Compound	System	Method	Remark	Result
bare, unpassivated (0001) surface of the α polymorph of Al₂O₃	O atom (in C3H9OSi; bonded to C and Si, and to Al of the surface) of reacted SiMe3(OMe) (split into C3H9OSi (on Al and O) and CH3 (on Al)), surface concentration Γ = 0.73 nm⁻²	r2SCAN+rVV10	other products may be lower	bond distance R(O–C) 1.45 Å; bond distance R(O–Si) 1.76 Å; O–Al bond length to the surface 1.85 Å; z − z(top heavy atom of the adsorbate-free surface) 2.0 Å
Mo(110) surface with a 1/2 ML (2×1) oxygen overlayer in threefold sites	O atom (bonded to C, and to 2 Mo of the surface) of intact adsorbed CO2, surface concentration Γ = 0.89 nm⁻²	r2SCAN+rVV10	-	bond distance R(O–C) 1.35 Å; smallest r(O–Mo) to a substrate atom 2.16 Å; d_max(O–Mo) to the surface 2.19 Å; z − z(top heavy atom of the adsorbate-free surface) 0.6 Å
bare Ru(0001) surface	O atom (in C5H7CuO2; bonded to C, and to Ru of the surface) of the adsorbed product of the step Cu(acac)2 → Cu(acac)* + acac*, surface concentration Γ = 0.99 nm⁻²	r2SCAN+rVV10	the product may have lower forms	bond distance R(O–C) 1.28 Å; O–Ru bond length to the surface 2.10 Å; z − z(top heavy atom of the adsorbate-free surface) 2.1 Å
Si(100)-(2×1), with one H on each dimer atom	O atom (in CO; bonded to C) of reacted CO (inserted into a surface Si-Si bond), coverage 0.85 per nm²	r2SCAN+rVV10	other products may be lower	bond distance R(O–C) 1.21 Å; z − z(top heavy atom of the adsorbate-free surface) 2.3 Å